First-principles data

Ni2LaSi2 [#139] was studied in PBE, where its (ρλ)_c equals 9.701 10⁻¹⁶ Ω m².
Within PBEsol, HfZr2C2N [P3m1] is found to have a (ρλ)_c of 23.73 10⁻¹⁶ Ω m².
Within PBE, Ni2HfSi2 [#139] is found to have a (ρλ)_c of 7.371 10⁻¹⁶ Ω m².
NiRu2 [P-3m1] was studied in PBEsol, where its (ρλ)_c equals 5.779 10⁻¹⁶ Ω m², its Voigt–Reuss–Hill shear modulus equals 144.6 GPa, its E_Hill equals 372.0 GPa, its second-order elastic constant C11 equals 529.1 GPa, its second-order elastic constant C12 equals 223.1 GPa and its second-order elastic constant C13 equals 140.2 GPa.
Within PBE, SrAl2Ge2 [P-3m1] (on the lattice of SrAl2Si2) is found to have a (ρλ)_c of 199.0 10⁻¹⁶ Ω m².
Al3CuNiCo [#156] was studied in PBEsol, where its (ρλ)_c equals 13.43 10⁻¹⁶ Ω m².
Within PBEsol, beryllium (Be) [#194] is found to have a (ρλ)_c of 25.36 10⁻¹⁶ Ω m².
Within PBEsol, Ru2CaP2 [#139] (using the CaFe2P2 cell parameters) is found to have a (ρλ)_c of 8.764 10⁻¹⁶ Ω m².
Within PBEsol, ordered W0.8Mo0.2 [#166] is found to have a (ρλ)_c of 7.748 10⁻¹⁶ Ω m².
NbTa2CN2 [#156] was studied in PBEsol, where its (ρλ)_c equals 85.89 10⁻¹⁶ Ω m².
Within rev-vdW-DF2, hafnium(IV) telluride (HfTe2) [#164] is found to have a (ρλ)_c of 96.48 10⁻¹⁶ Ω m².
Within PBE, Ni2Ge3 [#164] is found to have a (ρλ)_c of 7.935 10⁻¹⁶ Ω m².
Within PBE, NiRu5 [#187] is found to have a (ρλ)_c of 7.403 10⁻¹⁶ Ω m².
Within LAK, rhombohedral elemental antimony [#166] (P = 6 GPa) (remark: doubtful: the k-mesh, or the interpolation on it, may be too coarse) is found to have a (ρλ)_c of 59.43 10⁻¹⁶ Ω m².
Within PBE, L10 PdAu is found to have a (ρλ)_c of 12.73 10⁻¹⁶ Ω m², a Poisson's ratio (Voigt–Reuss–Hill average) of 0.381, a polycrystalline P-wave velocity of 3.698 km/s, a shear sound speed (polycrystalline) of 1.620 km/s and an elastic Debye temperature θ_D of 213.7 K.
Within PBEsol, hcp elemental thallium is found to have a (ρλ)_c of 8.677 10⁻¹⁶ Ω m².